compound; symmetry; method; calculated density [g/cm^3]; energy above the convex hull of competing phases [meV per atom]; cohesive energy of the solid [eV atom⁻¹]; DOS at the Fermi level [per eV per atom]
Cr2NbN3; P63/mmc; r²SCAN; 6.95; 7; 5.64; 0.03